Calculated properties

When Ga3Al2P3N2 (R3m) is calculated with PET-OMAD-S (machine-learned potential), the Voigt–Reuss–Hill shear modulus is 53.13 GPa, the Young's modulus E in the Hill approximation is 136.1 GPa, the C11 is 173.9 GPa, the C12 is 63.15 GPa, the C13 is 57.41 GPa and the C33 is 233.5 GPa.

We ran SevenNet-0 (machine-learned potential) on AuNiSb2 (P-3m1) and found that its Voigt–Reuss–Hill shear modulus is 18.43 GPa, its Young's modulus E in the Hill approximation is 51.72 GPa, its C11 is 116.0 GPa, its C12 is 77.49 GPa, its C13 is 74.17 GPa and its C33 is 120.1 GPa.

When monoclinic Cu-Al compound CuAl5 (C2/m) is calculated with PET-OMAD-S (machine-learned potential), the Voigt–Reuss–Hill shear modulus is 33.05 GPa, the Young's modulus E in the Hill approximation is 88.68 GPa, the Poisson's ratio (Hill) is 0.342, the longitudinal sound speed in the polycrystalline material is 6.169 km/s, the v_t (polycrystal) is 3.024 km/s and the Debye temperature derived from elastic moduli is 408.2 K.

We ran MACE-MPA-0 (machine-learned potential) on orthorhombic zinc tantalate (ZnTa2O6) (Imm2) and found that its Voigt–Reuss–Hill shear modulus is 70.61 GPa, its Young's modulus E in the Hill approximation is 186.2 GPa, its Poisson's ratio (Hill) is 0.319, its longitudinal sound speed in the polycrystalline material is 5.854 km/s, its v_t (polycrystal) is 3.019 km/s and its Debye temperature derived from elastic moduli is 434.1 K.

When orthorhombic Ti-Nb-Al compound Ti2NbAl9 (Fmmm) is calculated with PET-MAD-S 1.6 (machine-learned potential), the Voigt–Reuss–Hill shear modulus is 91.89 GPa, the Young's modulus E in the Hill approximation is 213.9 GPa, the largest normal-mode wavenumber at the simulation cell's Brillouin-zone center is 363.2 1/cm, the mixing energy relative to TiAl3 and NbAl3 in the I4/mmm structure is 2.156 meV/atom, the Poisson's ratio (Hill) is 0.164 and the longitudinal sound speed in the polycrystalline material is 7.741 km/s.

We ran GGA-PBEsol on thorite (thorium orthosilicate) and found that its Voigt–Reuss–Hill shear modulus is 59.87 GPa, its Young's modulus E in the Hill approximation is 161.4 GPa, its C11 is 318.5 GPa, its C12 is 50.80 GPa, its C13 is 123.6 GPa and its C33 is 389.9 GPa.

We ran PET-OMAD-S (machine-learned potential) on rhombohedral barium strontium silicide (BaSr2Si6) (R-3) and found that its Voigt–Reuss–Hill shear modulus is 32.37 GPa, its Young's modulus E in the Hill approximation is 80.94 GPa, its largest normal-mode wavenumber at the simulation cell's Brillouin-zone center is 417.9 1/cm, its mixing energy relative to BaSi2 and SrSi2 in the P-3m1 structure is 3.512 meV/atom, its Poisson's ratio (Hill) is 0.250 and its longitudinal sound speed in the polycrystalline material is 5.054 km/s.

We ran PET-OMAD-S (machine-learned potential) on Rh2CuGe (Fm-3m) and found that its Voigt–Reuss–Hill shear modulus is 68.60 GPa, its Young's modulus E in the Hill approximation is 185.4 GPa, its C11 is 263.3 GPa, its C12 is 180.1 GPa, its C44 is 95.91 GPa and its Poisson's ratio (Hill) is 0.351.